Computed values

Q: What does ωB97M-V/C-PCM//B3LYP-D4 give for the aqueous cleavage of the Si-O bond of Si(OH)2(O⁻)-OSiH3 (a cluster model of SiO2 in an alkali) by HF (explicit solvation by 3 further H2O, 1 mol dm⁻³ etchant, by an associative mechanism) (remark: this method missed its lab check)?
A: The ΔG‡(25 °C, largest rise from reactants or any earlier minimum) is 48.4 kJ/mol and the log10 of the reaction rate per bond in 1/s from the Eyring equation at 25 °C with 1 M etchant is 4.3.

Task: estimate the r2SCAN-D4/SMD//B3LYP-D4 result for the aqueous cleavage of the Ti-N bond of Ti(OOH)(OH)2-NHTi(OH)3 (a cluster model of titanium nitride in peroxide) by water (3 extra explicit H2O, pure water, hydrolysis reaction) (remark: this method missed its lab check; the metal has fewer neighbors than in many solids, so may react far more easily than its film; the metal may hold too few waters; ωB97M-V's barriers on metals are below measured ones; forms with a further bridge, which can be much lower, were left out).
Answer: ΔG‡(25 °C, largest rise from reactants or any earlier minimum) 19.0 kJ/mol and base-10 logarithm of the per-bond Eyring rate (s⁻¹) in neat water at 25 °C 9.5

Q: What does ωB97M-V/C-PCM//B3LYP-D4 give for Si–O bond scission in Si(OH)2F-OSiH3, a molecular model of SiO2, via acidic hydrolysis with H3O⁺ in water (explicit solvation by 2 further H2O, 1 mol dm⁻³ etchant, by an associative mechanism) (remark: this method missed its lab check; probably too high, as the hydronium must stay beside the bond)?
A: The ΔG‡(25 °C, largest rise from reactants or any earlier minimum) is 83.5 kJ/mol and the log10 of the reaction rate per bond in 1/s from the Eyring equation at 25 °C with 1 M etchant is -1.8.

Q: What does LC-ωPBE-D3(BJ)/SMD//B3LYP-D4 give for Si–Si bond cleavage in the SiGeSn cluster model Si(SiH3)(SnH3)(OH)-SiH3 by HF2⁻ in aqueous solution (explicit solvation by 3 further H2O, 1 mol dm⁻³ etchant, by an associative mechanism) (remark: this method missed its lab check; B3LYP-D4 and ωB97M-V disagree, so the saddle may be misplaced)?
A: The ΔG‡(25 °C, largest rise from reactants or any earlier minimum) is 105.5 kJ/mol and the log10 of the reaction rate per bond in 1/s from the Eyring equation at 25 °C with 1 M etchant is -5.7.

Task: estimate the ωB97M-V/SMD//B3LYP-D4 result for HF-mediated In–N bond scission in the InN model cluster In(OH)F(H2O)-NHIn(OH)2(H2O) in water (3 added explicit waters, c(etchant) = 1 mol/L, via initial addition of the new group to the metal) (remark: this method missed its lab check; the metal has fewer neighbors than in many solids, so may react far more easily than its film; the metal may hold too few waters; ωB97M-V's barriers on metals are below measured ones; forms with a further bridge, which can be much lower, were left out).
Answer: ΔG‡(25 °C, largest rise from reactants or any earlier minimum) 59.6 kJ/mol and log10 of the reaction rate per bond in 1/s from the Eyring equation at 25 °C with 1 M etchant 2.4

Q: What does r2SCAN-D4/SMD//B3LYP-D4 give for B–O bond scission in aqueous B(OH)2-OB(OH)2, a molecular model of B2O3, by H2O with the aid of H3PO4 (explicit solvation by 3 further H2O, 1 mol dm⁻³ etchant, by an associative mechanism) (remark: this method missed its lab check)?
A: The ΔG‡(25 °C, largest rise from reactants or any earlier minimum) is 38.5 kJ/mol and the log10 of the reaction rate per bond in 1/s from the Eyring equation at 25 °C with 1 M etchant is 6.0.

Q: What does ωB97M-V/SMD//B3LYP-D4 give for the aqueous cleavage of the Ge-Sn bond of GeH3-SnH3 (a cluster model of GeSn) by OH⁻ (3 further explicit waters, etchant at 1 mol/L, direct path with no adduct) (remark: this method missed its lab check)?
A: The ΔG‡(25 °C, largest rise from reactants or any earlier minimum) is 106.2 kJ/mol, the log10 of the reaction rate per bond in 1/s from the Eyring equation at 25 °C with 1 M etchant is -5.8 and the Eyring log(k2/M⁻¹ s⁻¹) per bond at 25 °C and infinite dilution is -5.8.

Task: estimate the PBE0-D3(BJ)/SMD//B3LYP-D4 result for OH⁻ attack in water that cleaves the Si–O bond of Si(OH)3-OGe(OH)3 (a molecular model of SiGe oxide) (explicit solvation by 3 further H2O, 1 mol dm⁻³ etchant, by an associative mechanism) (remark: this method missed its lab check).
Answer: ΔG‡(25 °C, largest rise from reactants or any earlier minimum) 52.9 kJ/mol and log10 of the reaction rate per bond in 1/s from the Eyring equation at 25 °C with 1 M etchant 3.5

Q: What does DLPNO-CCSD(T)/CBS//B3LYP-D4 plus ωB97M-V/SMD solvation give for the aqueous cleavage of the Si-O bond of Si(OH)3-OH by NH2OH (by its O) (plus 3 explicit H2O, etchant conc. 1 M, proceeding associatively on a path other than the lowest found) (remark: this method missed its lab check; a structure keeps a stray imaginary mode)?
A: The ΔG‡(25 °C, largest rise from reactants or any earlier minimum) is 80.6 kJ/mol.

Q: What does r2SCAN-D4/SMD//B3LYP-D4 give for the aqueous cleavage of the Si-O bond of Si(CH3)(OH)2-OH (a cluster model of a low-k organosilicate) by F⁻ (3 further explicit waters, etchant at 1 mol/L, associative path) (remark: this method missed its lab check)?
A: The ΔG‡(25 °C, largest rise from reactants or any earlier minimum) is 75.9 kJ/mol and the log10 of the reaction rate per bond in 1/s from the Eyring equation at 25 °C with 1 M etchant is -0.5.

Task: estimate the LC-ωPBE-D3(BJ)/SMD//B3LYP-D4 result for the Ge(SiH3)2F-H + H2O2 reaction (aqueous Ge-H oxidation, cluster model of SiGe) (1 M etchant, +3 explicit H2O, multi-step oxidation) (remark: this method missed its lab check; ωB97M-V's barriers for Ge and SiGe are far above those from measured etch rates).
Answer: ΔG‡(25 °C, largest rise from reactants or any earlier minimum) 162.2 kJ/mol and log10 of the reaction rate per bond in 1/s from the Eyring equation at 25 °C with 1 M etchant -15.6

Task: estimate the r2SCAN-D4/SMD//B3LYP-D4 result for Si–O bond cleavage in the silicon cluster model Si(SiH3)3-OH by H3PO4 in aqueous solution (direct mechanism with no adduct intermediate, 3 additional explicit waters, etchant concentration 1 mol/L) (remark: this method missed its lab check).
Answer: ΔG‡(25 °C, largest rise from reactants or any earlier minimum) 60.3 kJ/mol and log10 of the reaction rate per bond in 1/s from the Eyring equation at 25 °C with 1 M etchant 2.2

Q: What does PBE0-D3(BJ)/SMD//B3LYP-D4 give for the GeF3-GeH3 + HF reaction in water (Ge-Ge cleavage, Ge cluster model) (plus 3 explicit H2O, etchant conc. 1 M, proceeding associatively on a path other than the lowest found) (remark: this method missed its lab check; ωB97M-V's barriers for Ge and SiGe are far above those from measured etch rates)?
A: The ΔG‡(25 °C, largest rise from reactants or any earlier minimum) is 188.9 kJ/mol.

Q: What does r2SCAN-D4/SMD//B3LYP-D4 give for the aqueous cleavage of the Si-N bond of Si(NHSiH3)2(OH)-NHSiH3 (a cluster model of silicon nitride) by HF2⁻ (3 further explicit waters, etchant at 1 mol/L, an alternative to the lowest path found, associative path) (remark: this method missed its lab check; ωB97M-V's Si-N barriers are far below those from measured etch rates)?
A: The ΔG‡(25 °C, largest rise from reactants or any earlier minimum) is 59.8 kJ/mol.

Task: estimate the LC-ωPBE-D3(BJ)/SMD//B3LYP-D4 result for HF-mediated Sc–N bond scission in the ScN model cluster Sc(OH)2(H2O)-NHSc(OH)2(H2O) in water (3 added explicit waters, c(etchant) = 1 mol/L, via initial addition of the new group to the metal) (remark: this method missed its lab check; the metal has fewer neighbors than in many solids, so may react far more easily than its film; the metal may hold too few waters; ωB97M-V's barriers on metals are below measured ones; forms with a further bridge, which can be much lower, were left out).
Answer: ΔG‡(25 °C, largest rise from reactants or any earlier minimum) 62.3 kJ/mol and log10 of the reaction rate per bond in 1/s from the Eyring equation at 25 °C with 1 M etchant 1.9

Task: estimate the DLPNO-CCSD(T)/CBS//B3LYP-D4 plus ωB97M-V/SMD solvation result for the aqueous cleavage of the Si-P bond of SiH2(OH)-PH2 (a cluster model of phosphorus-doped silicon) by OH⁻ (explicit solvation by 3 further H2O, 1 mol dm⁻³ etchant, by an associative mechanism) (remark: this method missed its lab check).
Answer: ΔG‡(25 °C, largest rise from reactants or any earlier minimum) 65.1 kJ/mol and log10 of the reaction rate per bond in 1/s from the Eyring equation at 25 °C with 1 M etchant 1.4

Q: What does ωB97M-V/SMD//B3LYP-D4 give for Si-Si scission by HF(aq) (Si model cluster: Si(OH)3-SiH3) (plus 3 explicit H2O, etchant conc. 1 M, proceeding associatively on a path other than the lowest found) (remark: this method missed its lab check)?
A: The ΔG‡(25 °C, largest rise from reactants or any earlier minimum) is 75.3 kJ/mol.

Q: What does r2SCAN-D4/SMD//B3LYP-D4 give for neutral Ge–Si bond hydrolysis in GeH(SiH3)(OH)–SiH3 (SiGe cluster model) in water (direct pathway with no adduct intermediate, in pure water, 3 extra water molecules treated explicitly) (remark: this method missed its lab check; ωB97M-V's barriers for Ge and SiGe are far above those from measured etch rates)?
A: The ΔG‡(25 °C, largest rise from reactants or any earlier minimum) is 159.8 kJ/mol and the base-10 logarithm of the per-bond Eyring rate (s⁻¹) in neat water at 25 °C is -15.2.

Q: What does PBE0-D3(BJ)/SMD//B3LYP-D4 give for H3O⁺-mediated Si–N hydrolysis in the SiN_x cluster model Si(OH)3-NH2 in aqueous acid (explicit solvation by 3 further H2O, 1 mol dm⁻³ etchant, by an associative mechanism) (remark: this method missed its lab check; ωB97M-V's Si-N barriers are far below those from measured etch rates)?
A: The ΔG‡(25 °C, largest rise from reactants or any earlier minimum) is 29.0 kJ/mol and the log10 of the reaction rate per bond in 1/s from the Eyring equation at 25 °C with 1 M etchant is 7.7.

Task: estimate the LC-ωPBE-D3(BJ)/SMD//B3LYP-D4 result for the aqueous cleavage of the Ge-H bond of GeH(GeH3)2-H (a cluster model of germanium) by HO2⁻ (keeping its O-O bond) (direct mechanism with no adduct intermediate, 3 additional explicit waters, etchant concentration 1 mol/L) (remark: this method missed its lab check; ωB97M-V's barriers for Ge and SiGe are far above those from measured etch rates).
Answer: ΔG‡(25 °C, largest rise from reactants or any earlier minimum) 136.8 kJ/mol and log10 of the reaction rate per bond in 1/s from the Eyring equation at 25 °C with 1 M etchant -11.2

Task: estimate the DLPNO-CCSD(T)/CBS//B3LYP-D4 plus ωB97M-V/SMD solvation result for the aqueous-phase attack of the OH⁻ ion that cleaves the Si–N bond of Si(NH2)2(OH)-NH2 (a cluster representing silicon nitride) (explicit solvation by 3 further H2O, 1 mol dm⁻³ etchant, by an associative mechanism) (remark: this method missed its lab check; ωB97M-V's Si-N barriers are far below those from measured etch rates).
Answer: ΔG‡(25 °C, largest rise from reactants or any earlier minimum) 68.4 kJ/mol and log10 of the reaction rate per bond in 1/s from the Eyring equation at 25 °C with 1 M etchant 0.8

Q: What does ωB97M-V/C-PCM//B3LYP-D4 give for the aqueous cleavage of the Si-N bond of SiH-NH at a corner of the cage Si4(NH)6, whose other corners bear H (a cluster model of silicon nitride) by water (associative mechanism, in pure water, 3 extra water molecules treated explicitly) (remark: this method missed its lab check; ωB97M-V's Si-N barriers are far below those from measured etch rates)?
A: The ΔG‡(25 °C, largest rise from reactants or any earlier minimum) is 85.0 kJ/mol and the base-10 logarithm of the per-bond Eyring rate (s⁻¹) in neat water at 25 °C is -2.1.

Q: What does LC-ωPBE-D3(BJ)/SMD//B3LYP-D4 give for the HF2⁻-induced splitting of the Si–Si linkage in Si(SiH3)2(OH)-SiH3 (a molecular model of silicon) in water with NH4⁺ present (associative mechanism, 3 additional explicit waters, preformed etchant complex at 1 mol/L) (remark: this method missed its lab check)?
A: The ΔG‡(25 °C, largest rise from reactants or any earlier minimum) is 105.4 kJ/mol and the log10 k (Eyring, per bond, k in s⁻¹, 25 °C, 1 M preassociated etchant) is -5.7.

Q: What does DLPNO-CCSD(T)/CBS//B3LYP-D4 plus ωB97M-V/SMD solvation give for the aqueous oxidation of the Si-H bond of Si(NH2)3-H (a cluster model of hydrogen-rich nitride or polysilazane) by HO2⁻ (1 M etchant, +3 explicit H2O, multi-step oxidation) (remark: this method missed its lab check)?
A: The ΔG‡(25 °C, largest rise from reactants or any earlier minimum) is 50.0 kJ/mol and the log10 of the reaction rate per bond in 1/s from the Eyring equation at 25 °C with 1 M etchant is 4.0.

Q: What does r2SCAN-D4/SMD//B3LYP-D4 give for HCl-mediated In–O bond scission in the In2O3 model cluster In(OH)2(H2O)-OIn(OH)2(H2O) in water (3 additional H2O treated explicitly, pre-associated etchant at 1 mol dm⁻³, initial addition of the new group to the metal as an alternative to the lowest route found) (remark: this method missed its lab check; the metal has fewer neighbors than in many solids, so may react far more easily than its film; the metal may hold too few waters; ωB97M-V's barriers on metals are below measured ones; forms with a further bridge, which can be much lower, were left out)?
A: The ΔG‡(25 °C, largest rise from reactants or any earlier minimum) is 39.3 kJ/mol.

Q: What does LC-ωPBE-D3(BJ)/SMD//B3LYP-D4 give for B–O bond scission in B(OH)2-OB(OH)2, a molecular model of B2O3, via acidic hydrolysis with H3O⁺ in water (plus 3 explicit H2O, etchant conc. 1 M, proceeding associatively on a path other than the lowest found) (remark: this method missed its lab check; probably too high, as the hydronium must stay beside the bond)?
A: The ΔG‡(25 °C, largest rise from reactants or any earlier minimum) is 73.7 kJ/mol.

Task: estimate the LC-ωPBE-D3(BJ)/SMD//B3LYP-D4 result for the aqueous cleavage of the Ge-Si bond of Ge(SiH3)(OH)2-SiH3 (a cluster model of SiGe) by HF2⁻ (no further explicit waters, etchant at 1 mol/L, associative path) (remark: this method missed its lab check; with so few waters the separated reactants lie too high, so the etchant seems too reactive; ωB97M-V's barriers for Ge and SiGe are far above those from measured etch rates).
Answer: ΔG‡(25 °C, largest rise from reactants or any earlier minimum) 136.6 kJ/mol and log10 of the reaction rate per bond in 1/s from the Eyring equation at 25 °C with 1 M etchant -11.1

Task: estimate the LC-ωPBE-D3(BJ)/SMD//B3LYP-D4 result for the aqueous cleavage of the Ga-N bond of Ga(OH)2(H2O)-NH2 (a cluster model of GaN) by water (3 further explicit waters, in pure water, hydrolysis) (remark: this method missed its lab check; the metal has fewer neighbors than in many solids, so may react far more easily than its film; the metal may hold too few waters; ωB97M-V's barriers on metals are below measured ones).
Answer: ΔG‡(25 °C, largest rise from reactants or any earlier minimum) 54.0 kJ/mol and base-10 logarithm of the per-bond Eyring rate (s⁻¹) in neat water at 25 °C 3.3

Q: What does PBE0-D3(BJ)/SMD//B3LYP-D4 give for the aqueous GeH(GeH3)(OH)–H + F⁻ reaction (Ge–H scission, cluster model of germanium) (explicit solvation by 3 further H2O, 1 mol dm⁻³ etchant, by an associative mechanism) (remark: this method missed its lab check; rough, as its top isn't a saddle; ωB97M-V's barriers for Ge and SiGe are far above those from measured etch rates)?
A: The ΔG‡(25 °C, largest rise from reactants or any earlier minimum) is 144.0 kJ/mol and the log10 of the reaction rate per bond in 1/s from the Eyring equation at 25 °C with 1 M etchant is -12.4.

Q: What does ωB97M-V/SMD//B3LYP-D4 give for the aqueous Si(OSiH3)(OH)2-OH + F⁻ reaction (Si–O cleavage, SiO2 cluster model) (explicit solvation by 3 further H2O, 1 mol dm⁻³ etchant, by an associative mechanism) (remark: this method missed its lab check)?
A: The ΔG‡(25 °C, largest rise from reactants or any earlier minimum) is 78.6 kJ/mol, the log10 of the reaction rate per bond in 1/s from the Eyring equation at 25 °C with 1 M etchant is -1.0 and the Eyring log(k2/M⁻¹ s⁻¹) per bond at 25 °C and infinite dilution is -1.0.

Q: What does r2SCAN-D4/SMD//B3LYP-D4 give for Si–N bond cleavage in Si(NH2)3-NHSi(CH3)3 (a cluster model of SiCN) by HF2⁻ in aqueous solution (explicit solvation by 3 further H2O, 1 mol dm⁻³ etchant, by an associative mechanism) (remark: this method missed its lab check; probably overstates the barrier, as another protonated group would leave first; ωB97M-V's Si-N barriers are far below those from measured etch rates)?
A: The ΔG‡(25 °C, largest rise from reactants or any earlier minimum) is 40.2 kJ/mol and the log10 of the reaction rate per bond in 1/s from the Eyring equation at 25 °C with 1 M etchant is 5.8.

Task: estimate the PBE0-D3(BJ)/SMD//B3LYP-D4 result for the reaction of HCl(aq) with the low-k SiOCH model cluster Si(CH3)3-OSiH3 that cleaves the Si–O bond (with 3 extra waters treated explicitly, 1 mol L⁻¹ preassembled etchant, direct pathway involving no adduct) (remark: this method missed its lab check).
Answer: ΔG‡(25 °C, largest rise from reactants or any earlier minimum) 95.3 kJ/mol and log10 k (Eyring, per bond, k in s⁻¹, 25 °C, 1 M preassociated etchant) -3.9